DFT results

The (110) surface of MnGe4Se5 [I4] (12.3 Å film) was studied in PBEsol, where its magnetic moment per atom equals 0.50 Bohr magnetons per atom.
A (100) slab of Cl6 Mg1 Mn1 Rb1 [C2] (9.8 Å thick) was studied in HSEsol, where its magnetic moment per atom equals 0.44 Bohr magnetons per atom.
Within PBEsol, a (110) slab of Co2 Ni2 Pt1 [I4/mmm] (5.5 Å thick) is found to have a magnetic moment per atom of 1.06 Bohr magnetons per atom.
A (100) slab of Co1 Ir1 Ti6 [I4/mmm] (10.6 Å thick) was studied in r²SCAN (remark: doubtful), where its magnetic moment per atom equals 0.01 Bohr magnetons per atom.
Within LDA+U, Br2 Co1 Cr1 Te2 [P-1] is found to have a magnetic moment per atom of 0.84 Bohr magnetons per atom.
Within r²SCAN, the (100) surface of FeIr2Rh [I-4m2] (5.6 Å film) is found to have a magnetic moment per atom of 1.04 Bohr magnetons per atom.
Ce1 Ge3 Ir1 [I4mm] was studied in HSE06, where its magnetic moment per atom equals 0.20 Bohr magnetons per atom.
Co4 Fe4 Ge1 Si3 [Pm] was studied in vdW-DF-cx, where its magnetic moment per atom equals 0.86 Bohr magnetons per atom.
Cu1 Mn1 Pd6 Pt8 [Cmmm] was studied in r²SCAN, where its magnetic moment per atom equals 0.36 Bohr magnetons per atom.
Within r²SCAN, Ge2 Mn2 Zr1 [I4/mmm] is found to have a magnetic moment per atom of 0.98 Bohr magnetons per atom.
Within r²SCAN, a (10-11) slab of Co1 Fe2 Ni2 [R-3m] (6.4 Å thick) is found to have a magnetic moment per atom of 1.83 Bohr magnetons per atom.
Within PBEsol, Rb2LiDyBr6 [P4/mmm] is found to have a magnetic moment per atom of 0.50 Bohr magnetons per atom.